Computed values

| formula | case | theory | remark | segregation energy from its most stable site in bulk Mo (negative if bound) [eV] |
|---|---|---|---|---|
| interstitial O impurity at the asymmetric Σ75 grain boundary (3 -4 0)/(2 -11 10) of bcc Mo, misorientation angle 52.2° | position 58 in the MLIP stability order of 142 sites (most stable = 1), coverage of 0.67 solute atoms per nm² | DFT (r2SCAN) | not checked against measurements; it moved off that site as it relaxed | -2.24 |